First-principles data

An As vacancy defect (VAs) in zinc-blende BAs (M_tot = 0 μ_B at q = +1, M_tot = 1 μ_B at q = 0) was studied in DD-r2SCAN (remark: the same atoms are lower as another defect), where its charge-state transition level (+1/0) referenced to the VBM equals 0.69 eV and its charge-state transition level (+1/0) under the CBM equals 1.19 eV.
Interstitial Ar (Arᵢ) in bixbyite La₂O₃ was studied in DD-RSH-CAM (remark: the carriers may be the host's own; a lower state may be missing; r2SCAN misplaces the host's 4f levels; a charge may not be stable; the host's gap may be too wide; the guest may have taken a host atom's site; this method missed its lab check), where its charge-state transition level (+2/+1) referenced to the VBM equals 1.29 eV, its charge-state transition level (+2/+1) under the CBM equals 4.93 eV, its charge-state transition level (+1/0) referenced to the VBM equals 1.31 eV and its charge-state transition level (+1/0) under the CBM equals 4.91 eV.
Within DD-RSH-CAM, a substitutional Pt impurity at the W site (PtW) in WO₃ (P2₁/c, monoclinic) (remark: spin-orbit coupling matters here, and is left out; less sure for a partly filled d or f shell; a charge may not be stable) is found to have a charge-state transition level (0/-1) referenced to the VBM of 1.87 eV and a charge-state transition level (0/-1) under the CBM of 1.99 eV.
Interstitial Ni in InAlP2 (P-4m2) was studied in r2SCAN with HSE06 band edges (remark: a lower state may be missing; less sure for a partly filled d or f shell; a charge may not be stable), where its charge-state transition level (+2/+1) referenced to the VBM equals 0.13 eV and its charge-state transition level (+2/+1) under the CBM equals 2.14 eV.
Within HSE, the complex formed by interstitial Li and a substitutional Be impurity at the Ga site (Liᵢ–Be_Ga) in beta-Ga₂O₃ (C2/m, monoclinic) (ground-state configuration in each charge state) (remark: not checked against measurements) is found to have a charge-state transition level (+1/0) referenced to the VBM of 0.53 eV, a pressure derivative of the (+1/0) level position above the valence-band maximum of -5 meV/GPa and a pressure coefficient of the energy separation from the (+1/0) level up to the CBM of 51 meV/GPa.
Rh on Y's site in rhombohedral YOF (R-3m) was studied in HSE (remark: less sure for a partly filled d or f shell; a charge may not be stable; the carriers may be the host's own; the host's gap may be too narrow), where its charge-state transition level (+3/+2) referenced to the VBM equals 0.14 eV, its charge-state transition level (+3/+2) under the CBM equals 6.50 eV, its charge-state transition level (-2/-3) referenced to the VBM equals 5.82 eV, its charge-state transition level (-2/-3) under the CBM equals 0.82 eV, its charge-state transition level (-3/-4) referenced to the VBM equals 6.03 eV and its charge-state transition level (-3/-4) under the CBM equals 0.61 eV.
CH2 on N's site in free-standing monolayer h-BN was studied in r2SCAN+rVV10 with spin–orbit coupling (remark: the same atoms are lower as another defect; such values missed their lab check), where its charge-state transition level (+1/0) referenced to the VBM equals 1.82 eV, its charge-state transition energy E(+1/0) on the absolute vacuum scale equals -4.22 eV, its charge-state transition level (0/-1) referenced to the VBM equals 2.28 eV and its charge-state transition energy E(0/-1) on the absolute vacuum scale equals -3.77 eV.
Within HSE, Be on Al's site next to a vacancy of As in zinc-blende AlAs (F-43m) (in its lowest form at each charge) (remark: not checked against measurements) is found to have a charge-state transition level (+2/0) referenced to the VBM of 0.67 eV, a pressure derivative of the (+2/0) level position above the valence-band maximum of -92 meV/GPa and a pressure coefficient of the energy separation from the (+2/0) level up to the CBM of 71 meV/GPa.